{"formula": "wurtzite GaN with Ca on 8.33% of the cation sites and Zr on 8.33% of the cation sites", "case": "(0001) film at -2% biaxial strain, one quasi-random Ga40Ca4Zr4N48 cell, single domain", "xc": "DFT-LDA", "remark": "not checked against measurements", "piezoelectric constant e33 [C/m²]": 0.80, "piezoelectric constant e31 [C/m²]": -0.64, "piezoelectric constant e15 [C/m²]": -0.47, "piezoelectric constant e31,f of a clamped film [C/m²]": -0.93}
{"formula": "polar orthorhombic (Pca21) HfO₂ with Gd on 6.25% of the cation sites and compensating vacancies on 1.56% of the O sites", "case": "(111) layer strained biaxially by +3%, random alloy modelled by a single Hf₃₀Gd₂O₆₃ SQS, no domain walls, long axis as 1 and polarization direction as 3, fluorite taken as the nonpolar reference", "xc": "DFT-LDA", "remark": "not checked against measurements; functionals disagree widely", "piezoelectric constant e33 [C/m²]": -1.80}
{"formula": "polar orthorhombic (Pca21) Hf₀.₅Zr₀.₅O₂ with Bi on 12.5% of the cation sites and compensating vacancies on 3.12% of the O sites", "case": "fully relaxed (zero stress), one Hf₁₄Zr₁₄Bi₄O₆₂ SQS realization, single ferroelectric domain, Voigt axes 1 ∥ long lattice vector and 3 ∥ P counted from fluorite", "xc": "GGA-PBEsol", "remark": "not checked against measurements", "piezoelectric constant e33 [C/m²]": -1.64, "piezoelectric constant e31 [C/m²]": -1.79, "piezoelectric constant e32 [C/m²]": -1.84, "piezoelectric constant e15 [C/m²]": -0.48, "piezoelectric constant e24 [C/m²]": 0.68}
{"formula": "polar o-phase of ZrO₂ (Pca2₁)", "case": "film orientation (001), biaxial strain 0%, domain state: single, tensor axes: 1 = long axis, 3 = P direction from the fluorite reference", "xc": "r²SCAN", "remark": "not checked against measurements", "piezoelectric constant e33 [C/m²]": -1.49, "piezoelectric constant e31 [C/m²]": -1.94, "piezoelectric constant e32 [C/m²]": -1.91, "piezoelectric constant e15 [C/m²]": -0.31, "piezoelectric constant e24 [C/m²]": 0.74}